Calculated properties

tetragonal Pb$_{3}$S$_{2}$Se (P4/mmm, tetragonal) was studied in HSE12s, where its calculated E$_{g}$^dir equals 0.636 eV. Within HSE06 hybrid DFT, monoclinic CaZrHf$_{2}$O$_{7}$ (C2, monoclinic) is found to have a calculated E$_{g}$^dir of 6.305 eV. rhombohedral Pb$_{3}$HgSe$_{2}$Te$_{2}$ (R3m, rhombohedral) was studied in RS-DDH, where its calculated E$_{g}$^dir equals 1.195 eV. NaKBr2 (Fm-3m) was studied in mTASK, where its calculated E$_{g}$^dir equals 8.514 eV. Within r2SCAN+SOC, rhombohedral HfSH$_{2}$ (R3m, rhombohedral) (on the lattice of HfSeH2) is found to have a calculated E$_{g}$^dir of 0.853 eV. orthorhombic PbTi$_{2}$SnO$_{6}$ (Amm2, orthorhombic) (+3.6% biaxial strain in the (001) plane, other dimensions held) was studied in DD-PBE0, where its calculated E$_{g}$^dir equals 2.738 eV. Within HSE06 hybrid DFT, CsLiZnSe2 (I-4m2) is found to have a calculated E$_{g}$^dir of 2.992 eV and a harmonic mean of the directional hole effective masses of 0.614 m0. Within DFT (PBEsol), wurtzite SiGe (P6$_{3}$mc, hexagonal) (+2.4% biaxial strain in the (0001) plane, other dimensions held) (remark: doubtful: the gap is so narrow that the bands may be crossed or inverted) is found to have a calculated E$_{g}$^dir of 0.043 eV. hexagonal Na$_{3}$Ca$_{3}$P$_{2}$Sb (P$\bar{6}$2m, hexagonal) was studied in DFT (PBEsol), where its calculated E$_{g}$^dir equals 0.693 eV. Within DFT (PBEsol), YAlO3 (P3m1) (-2% biaxial strain in the (0001) plane) is found to have a calculated E$_{g}$^dir of 3.271 eV. Within HISS, orthorhombic Ta$_{3}$Mn$_{3}$Ir$_{3}$Al$_{2}$Tl (Imm2, orthorhombic) (-1.5% biaxial strain in the (001) plane) is found to have a calculated E$_{g}$^dir of 1.681 eV, a strain energy per atom of 9.215 meV atom⁻¹ and a mean biaxial stress (tension positive) of -6.809 GPa. Within HSE06 hybrid DFT, tetragonal Mg$_{2}$Pb$_{2}$SeTe$_{3}$ (P$\bar{4}$m2, tetragonal) is found to have a calculated E$_{g}$^dir of 1.836 eV.